Computed values

Crystal, Space group, Functional, Remark, Net magnetic moment [μB/atom]
ordered K0.5Na0.5P, P2_12_12_1, r2SCAN, -, 0.00
NaLi17Cu9Sn9, P3m1, r2SCAN+rVV10, -, 0.00
CsRh28Te4, P4/mmm, r2SCAN+rVV10, -, 0.00
Sr4GeSi3O8(OH)8, P2, r2SCAN, -, 0.00
YIn15N16, I-43m, r2SCAN+rVV10, -, 0.00
ScRhMo2O8, Immm, r2SCAN+U, -, 0.00
B3C17, R-3, r2SCAN, -, 0.00
NiAl4GeO9, Cc, r2SCAN+U, -, 0.00
Pd3Pt5Au4, P-1, r2SCAN, -, 0.00
Ba24UMo7O48, P-1, r2SCANh, -, 0.00
MgAlSbSe, R3m, r2SCAN+rVV10, -, 0.00
NbP2, C2/m, r2SCAN, -, 0.00
Zr3CdC2Te, P3m1, r2SCAN, -, 0.00
Nd2CuGa3, Imm2, r2SCAN, 4f moments left out, 0.00
BN, P6_3/mmc, HSE06, -, 0.00
Au2SiS3, Cc, r2SCAN+rVV10, -, 0.00
Cu3Au-type MgPt3, -, PBEsol, -, 0.00
Sc3RuC4, Immm, PBEsol, -, 0.00
BaLaRhTiO6, P2_1/m, r2SCAN, -, 0.00
Y3Ru4Si4, I4/mmm, r2SCAN, -, 0.00
RhCu3H, Imma, r2SCAN, -, 0.00
TiTa2, P42/mnm, r2SCAN, -, 0.00
CuGaHfS4, P4_122, r2SCAN, -, 0.00
Co4P3S, Pm, r2SCAN+rVV10, -, 0.25
AuAlSe2, C2, r2SCAN, -, 0.00
LiAgMgSnO4, P21/c, r2SCAN+rVV10, -, 0.00
Pd6Pb2B, Fm-3m, r2SCAN, -, 0.00
Ti2Si, P6_222, r2SCAN, -, 0.00
CaThPa2O8, P4/mmm, r2SCAN, -, 0.00
ZrAl8C7, R-3m, r2SCAN+rVV10, -, 0.00
YPtGe, Pnma, r2SCAN, -, 0.00
MgTiPd2, Fm-3m, r2SCAN, -, 0.00